Computed values

## TiRu3P2 [Pmc2_1]
r2SCAN+D3(BJ) results
density of states within about 0.4 eV of the Fermi level: 0.388 states/eV per atom

## Ca5Mg [P-6m2]
DFT-r2SCAN results
density of states within about 0.4 eV of the Fermi level: 1.117 states/eV per atom

## Ba5InGa2 [Fmmm], Sn_Ga center, substituted fraction x = 1/8
DFT-r2SCAN results
density of states within about 0.4 eV of the Fermi level: 1.008 states/eV per atom

## Mg2TiGa [P4/mmm], neutral V_Ti center, supercell size: 32 atoms
r2SCAN+rVV10 results
density of states within about 0.4 eV of the Fermi level: 0.534 states/eV per atom

## CaLaNi4Ge2 [P-6m2], neutral La interstitial, 32-atom cell
DFT-HSE06 results
density of states within about 0.4 eV of the Fermi level: 0.518 states/eV per atom

## Nb2VCN2 [P3m1], S substituting for C (6-fold site), 1 in 8
HSEsol results
density of states within about 0.4 eV of the Fermi level: 0.284 states/eV per atom

## AlTaNbW5 [Pm]
DFT-r2SCAN results
density of states within about 0.4 eV of the Fermi level: 0.590 states/eV per atom
shear modulus (Hill average): 104.2 GPa
Young's modulus (Hill average): 275.1 GPa
energy of mixing from AlTa2W5 and AlNb2W5 in the Pm structure: 1.268 meV/atom
Poisson's ratio (Hill average): 0.319
longitudinal speed of sound in a polycrystal: 5.022 km/s

## Ag5Al [P4/mmm]
r2SCAN+D3(BJ) results
density of states within about 0.4 eV of the Fermi level: 0.265 states/eV per atom

## TiRhPtZn [I-4m2]
DFT-PBEsol results
density of states within about 0.4 eV of the Fermi level: 0.363 states/eV per atom
shear modulus (Hill average): 87.25 GPa
Young's modulus (Hill average): 230.8 GPa
elastic constant C11: 286.1 GPa
elastic constant C12: 179.1 GPa
elastic constant C13: 183.1 GPa

## ordered W0.5Mo0.5 [P4/nmm], neutral V_W center (site 1 of 2), supercell size: 32 atoms
DFT-HSE06 results
density of states within about 0.4 eV of the Fermi level: 0.406 states/eV per atom

## Ta3NbV2C6 [P3m1]
r2SCAN+D3(BJ) results
density of states within about 0.4 eV of the Fermi level: 0.384 states/eV per atom

## Hf3Zr3C2N4 [P3m1], neutral V_Zr center (site 3 of 3), supercell size: 36 atoms
r2SCAN+SOC results
density of states within about 0.4 eV of the Fermi level: 0.225 states/eV per atom